Calculated properties

* Si(110) slab with H atoms on the remaining surface sites, band of the antisymmetric Si-Cl stretch of Cl bonded to Si (one mode per cell) at the reacting site after the step SiH2Cl2(g) → SiHCl2* + H* (at two bonded surface atoms (bare Ge and bare Ge)), 1.3 nm² cell: PBEsol (remark: the product may have lower forms) mean length of the stretching bonds 2.062 Å